Computed values

Crystal; Space group; Theory; net magnetic moment μ [μ_B/atom]
PbRb₂O₂; P-1, no. 2; r²SCAN+rVV10; 0.00
Si₂BP; P222₁, no. 17; r²SCAN+rVV10; 0.00
AlBi₃Sb₂O₁₁; Pc, no. 7; r2SCAN; 0.00
AlFe₅Mn₂; I4/mmm, no. 139; r2SCAN; 1.55
FeCdLiF₆; P-31c, no. 163; r²SCANh; 0.00
Li4Ni3Sn3Sb2O16; Cm; r²SCAN+U; 0.00
CdHg₂Te₂Se; Imm2, no. 44; r2SCAN; 0.00
WTc2Si; Fm-3m; r2SCAN; 0.00